Computed values

At the HISS level, the (100) surface of Sr2Cu2Zn [Immm] (8.5 Å thin film) (remark: doubtful: it includes the strain energy of another functional's geometry) shows a surface energy of 0.68 J/m².
According to DFT-PBEsol, the (100) surface of Zn3SSeTe [Imm2] (4.0 Å thin film) has a surface energy of 0.32 J/m².
According to DFT-r2SCAN, the (11-20) surface of Fe7Co [P-6m2] (3.6 Å thin film) (remark: doubtful: the cells may differ in a second way, such as a distortion that only some of them made, so their differences needn't come from the stated change) has a surface energy of 0.63 J/m².
At the DFT (LDA) level, the (010) surface of zirconium germanate (ZrGeO4) [P21/c] (4.7 Å thin film) (remark: doubtful: it includes the strain energy of another functional's geometry) shows a surface energy of 1.45 J/m².
According to DFT-PBEsol, the (10-11) surface of SrAg2Te2 [P-3m1] (10.6 Å film) has a surface energy of 0.21 J/m².
According to DFT-r2SCAN, the (100) surface of CaRhSiN [P4/nmm] (3.9 Å thin film) has a surface energy of 1.39 J/m².
At the DFT-r2SCAN level, the (010) surface of MoIr2 [Cmcm] (14.3 Å thin film) shows a surface energy of 3.41 J/m².
At the SG4 level, the (010) surface of Y2Rh2Zn [C2/c] (8.0 Å thin film) (remark: doubtful: it includes the strain energy of another functional's geometry) shows a surface energy of 1.59 J/m².
At the MACE-MPA-0 (machine-learned potential) level, the (001) surface of ScPdIn2 [Cmcm] (10.9 Å film) shows a surface energy of 1.04 J/m².
According to DFT-PBEsol, the (001) surface of HfPd8Al2 [Immm] (18.2 Å film) has a surface energy of 1.77 J/m².
At the PET-OMat-S (machine-learned potential) level, the (11-20) surface of WTiSiC3 [P3m1] (7.9 Å thin film) shows a surface energy of 1.76 J/m².
According to DFT-HSE06, the (10-10) surface of NbW2 [P-3m1] (7.8 Å film) (remark: doubtful: it includes the strain energy of another functional's geometry) has a surface energy of 3.57 J/m².
According to PET-OMat-S (machine-learned potential), the (110) surface of Pt4AuCu [P4/mmm] (3.9 Å thin film) has a surface energy of 1.70 J/m².
At the DFT-PBEsol level, the (010) surface of Sr2Ag2In [C2/c] (12.2 Å film) shows a surface energy of 0.76 J/m².
At the DFT-PBEsol level, the (110) surface of BaSr2CrF8 [P-1] (3.5 Å thin film) shows a surface energy of 0.32 J/m².
According to DFT-HSE06, the (110) surface of Ag4Al [I4/m] (9.0 Å thin film) (remark: doubtful: it includes the strain energy of another functional's geometry) has a surface energy of 1.03 J/m².